At the TM level, mercury substituting for zinc (Hg_Zn) (site 2 of 2) in alpha-zinc orthovanadate (on 1 of 6 sublattice sites) (remark: doubtful: it includes the strain energy of another functional's geometry) shows an energy of substitution of 2.94 eV.

At the WC level, a neutral tin vacancy (V_Sn) (site 3 of 3) in La2Pd3InSn4 in #115 (30-atom cell, μi = μi(pure element)) (remark: doubtful: it includes the strain energy of another functional's geometry) shows a ΔEf of 1.22 eV.

At the rev-vdW-DF2 level, a neutral zinc vacancy (V_Zn) (site 3 of 3) in Cu6Zn6In in #12 (26-atom cell, μi = μi(pure element)) (remark: doubtful: it includes the strain energy of another functional's geometry) shows a ΔEf of 0.85 eV.

According to PET-OMat-S (machine-learned potential), CsRb3Se12 in #1 has a V/N of 36.4 Å³/atom.

At the MACE-MPA-0 (machine-learned potential) level, a (010)-oriented RuCrO4 surface in #65 (film 9.6 angstroms in thickness) shows a surface energy γ of 0.61 J/m^2.

According to r2SCAN+rVV10, cesium substituting for potassium (Cs_K) in orthorhombic perovskite potassium niobium oxide (on 1 of 6 sublattice sites) has an energy of substitution of 1.28 eV.

At the DFT (r2SCAN) level, a neutral strontium vacancy (V_Sr) in Sr2AuIn6 in #147 (supercell of 27 atoms) shows a density of states within about 0.4 eV of the Fermi energy of 0.460 states/eV per atom.

According to DFT-PBEsol, a (100)-oriented Cs2PtHgBr6 surface in #139 (film 3.9 angstroms in thickness) has a surface energy γ of 0.15 J/m^2.

According to HSE03+SOC, a (001)-oriented Au3Cu2 surface in #12 (film 8.9 angstroms in thickness) (remark: doubtful: the k-mesh, or the interpolation on it, may be too coarse) has a work function of 4.85 eV.

At the DFT-PBEsol level, a (100)-oriented Hf2Ni2Sn surface in #136 (film 10.5 angstroms in thickness) shows a work function of 3.87 eV.

According to DFT (r2SCAN), neutral selenium on the scandium site (Se_Sc) in YScSe2 in #123 (supercell of 32 atoms) has an average outward breathing displacement of the defect's nearest neighbours of 0.228 Å and a displacement d_max of the most displaced host atom of 1.007 Å.

According to hybrid DFT (HSE06), a (100)-oriented LiAgMoO4 surface in #82 (film 5.0 angstroms in thickness) has an average distance from each atom to its closest neighbor of 1.841 Å, a separation of the film's two opposite outermost atomic planes of 4.987 Å and a shortest interatomic distance of 1.734 Å.

At the HSEsol level, a (11-20) slab of ZrAuGa (≈9 Å thick, Au → Cu substitution at the outermost Au sites) shows a work function of 4.24 eV.

According to r2SCAN+rVV10, a 2D sheet of SnGeSe2 in #11 (1 monolayer) has a formation energy per atom of -0.20 eV atom⁻¹.

At the DFT (LDA) level, a (100)-oriented CaCoSi surface in #129 (film 17.4 angstroms in thickness) (remark: doubtful: it includes the strain energy of another functional's geometry) shows a surface energy γ of 1.49 J/m^2.

At the hybrid DFT (HSE06) level, a (110) film of MgYPt2 (about 7 Å thick, with In for the outermost Mg) (remark: doubtful) shows a work function of 3.93 eV.

According to DFT (r2SCAN), a neutral nickel vacancy (V_Ni) (site 2 of 2) in Ni4Ag3In3 in #164 (supercell of 30 atoms) has an average outward breathing displacement of the defect's nearest neighbours of -0.015 Å and a displacement d_max of the most displaced host atom of 0.248 Å.

According to hybrid DFT (HSE06), a (010)-oriented InAlTe3 surface in #14 (film 8.1 angstroms in thickness) has a calculated bandgap of 1.95 eV.

At the DFT (r2SCAN) level, a neutral palladium vacancy (V_Pd) (next to 4 In and 8 Pd) in Pd5AuIn2 in #139 (32-atom cell, μi = μi(pure element)) shows a ΔEf of 1.30 eV.

At the AK13 level, molybdenum substituting for germanium (Mo_Ge) in post-perovskite magnesium metagermanate (on 1 of 6 sublattice sites) shows a cell spin magnetic moment of 1.999 Bohr magnetons.

At the HISS level, a 2D sheet of ZrSnS2Se2 in #31 (1 monolayer) (remark: doubtful) shows an EA of 5.98 eV.

At the hybrid DFT (HSE06) level, a neutral Si vacancy (site 3 of 11) in Ge4Si11C in Pm (32-atom cell) shows a density of states within about 0.4 eV of the Fermi energy of 0.057 states/eV per atom.

At the DFT (r2SCAN) level, a neutral Mn vacancy in MnPdP in P4/nmm (24-atom cell, from the pure elements) shows a ΔEf of 1.26 eV.

At the SOGGA11 level, a neutral silicon self-interstitial (Si_i) in SnGe11Si2 in #8 (42-atom cell, μi = μi(pure element)) (remark: doubtful: it includes the strain energy of another functional's geometry) shows a ΔEf of 2.69 eV.

According to PET-OMAD-S+D3(BJ) (machine-learned potential), Se substituting for S in BH3S in Pmc21 (1 in 12) has an energy of substitution of 0.77 eV.

According to HSE03, a neutral antimony vacancy (V_Sb) (4-fold site) in BaPt2Sb2 in #12 (supercell of 40 atoms) has a density of states within about 0.4 eV of the Fermi energy of 0.413 states/eV per atom.

According to DFT (r2SCAN), URuB4 in #65 has a density of states within about 0.4 eV of the Fermi energy of 0.836 states/eV per atom.

According to SevenNet-0 (machine-learned potential), InAlSeS in #8 (remark: doubtful: the cell and its end members may not have kept one structure) has an InAlS2–InAlSe2 mixing energy (C2/m endmembers as reference) of -1.995 meV/atom.

At the PET-OMat-S (machine-learned potential) level, a neutral gold vacancy (V_Au) (site 4 of 4) in AuAgIn in #156 (48-atom cell, μi = μi(pure element)) shows a ΔEf of 0.32 eV.

According to HSE12, SrBiO2Br in #11 has a calculated minimum direct band gap of 5.328 eV.

According to TASK, Mo5S3Se7 in Cm has a calculated max. energy gap near EF of 1.158 eV and a calculated energy gap between occupied and unoccupied states of 1.158 eV.

According to DFT (r2SCAN), neutral magnesium on the silicon site (Mg_Si) in BaMg4GeSi2 in #123 (supercell of 32 atoms) has a density of states within about 0.4 eV of the Fermi energy of 0.179 states/eV per atom.